{"formula": "baddeleyite-type hafnia", "case": "Al dopant on a Hf site next to a N dopant on an O site, charge +1, spin 1/2, on the O site with 3 Hf at a mean 2.08 Å, about C1 symmetry, nucleus: N with 1 O at 1.37 Å, 1 Al at 1.88 Å and 1 Hf at 2.14 Å, part of the defect and with the most spin", "xc": "DD-PBE0 on HSE06 geometries", "remark": "this charge is never the stable one", "isotropic ¹⁴N hyperfine coupling a [MHz]": 32.6, "axial ¹⁴N hyperfine coupling b (A∥ = a + 2b) [MHz]": 40.7, "quadrupole coupling eQVzz/h of ¹⁴N [MHz]": -5.99, "net spin on the atom (in its Voronoi cell) [electrons]": 0.746}